Within PBEsol+DMFT, the (11-20) surface of CuAlF6 [R-3] (7.3 Å film) is found to have a long-time d-shell moment in the paramagnet (maximum over sites) of 1.843 μ_B and a largest instantaneous d-shell moment m_inst of 1.880 μ_B.

Within r²SCAN, Ta4SiSe8(001) [No. 216] (15.5 Å film) is found to have a surface energy γ of 0.22 J m⁻².

Within HSE, Cl_Se in Y4CuSeS2 [No. 10] (1 in 4) is found to have a N(E) within ~0.4 eV of EF of 0.439 states/eV per atom.

Within r2SCAN+D3(BJ), a neutral O vacancy (site 3 of 4) in CuI2O6 [P21/m] (36-atom cell, from the pure elements) is found to have a formation energy of 1.94 eV.

The (001) surface of CoPSe [P213] (5.5 Å film) was studied in GGA-PBEsol, where its surface energy γ equals 0.61 J m⁻².

Within HSE06+D3, a nanosheet of Li2TeCl6 [No. 162] (2 layers) is found to have a computed minimum direct band gap of 3.750 eV.

La2SnO5 [Pbam] was studied in HSE, where its incompressibility equals 160 GPa.

Within mBEEF, Ti2CrIr [No. 225] (remark: doubtful: it includes the strain energy of another functional's geometry) is found to have a formation energy of -0.59 eV/atom.

Within HSE, Co3NiCu6 [No. 5] (remark: doubtful: it includes the strain energy of another functional's geometry) is found to have a formation energy of 0.03 eV/atom.

Zr3Ir2PdAl3(10-10) [No. 189] (18.5 Å film) was studied in HSE, where its computed Eg equals 0.00 eV.

Si substituting for Al in TiMo5Al2 [P-4m2] (1 in 8) was studied in r²SCAN, where its substitution energy equals -0.68 eV.

TiGeTe6 [No. 12] was studied in MS1 (remark: doubtful: it includes the strain energy of another functional's geometry), where its formation energy equals -0.32 eV/atom.

Within r²SCAN, the (010) surface of La3Ru2Cu4 [C2/m] (8.4 Å film) is found to have a N(E) within ~0.2 eV of EF of 0.372 states/eV per atom.

Neutral Co_i in CaRuCoSi2 [No. 119] (25-atom cell, from the pure elements) was studied in r2SCAN+rVV10, where its formation energy equals 2.03 eV.

SrCuGaN [No. 129] was studied in GGA-PBEsol, where its incompressibility equals 85 GPa.

Within PET-OMAD-S (machine-learned potential), neutral V_Ga (site 2 of 3) in In2Ga3P4As [No. 8] (30-atom cell, from the pure elements) is found to have a formation energy of 4.19 eV.

TlCdCrCl6 [No. 149] was studied in GGA-PBEsol, where its Debye temperature from elastic constants equals 157.7 K.

Ba3IrC3N3 [No. 176] was studied in optB86b-vdW, where its computed widest DOS gap near the Fermi level EF equals 0.497 eV and its computed ε(lowest unoccupied) − ε(highest occupied) equals 0.497 eV.

Within r2SCAN+D3(BJ)-ATM+SOC, BaAu2InBi [No. 119] (remark: doubtful: it includes the strain energy of another functional's geometry) is found to have a formation energy of -0.57 eV/atom.

The (110) surface of MgZrNi2Bi2 [I-42d] (8.7 Å film) was studied in r2SCAN+rVV10, where its surface energy γ equals 1.43 J m⁻².

The (010) surface of CaIn2SnBi2 [Pmc21] (10.7 Å film) was studied in r²SCAN, where its computed Eg equals 0.00 eV.

Ta2RuAl3(10-10) [No. 194] (8.8 Å film) was studied in optB88-vdW (remark: doubtful: it includes the strain energy of another functional's geometry), where its surface energy γ equals 1.93 J m⁻².

Within HSE, the (100) surface of ZrCoPt2 [I4/mmm] (5.8 Å film) is found to have a computed Eg of 0.00 eV.

The (110) surface of Gd2Ge2O7 (gadolinium pyrogermanate) [No. 12] (16.6 Å film) was studied in GGA-PBEsol, where its surface energy γ equals 0.88 J m⁻².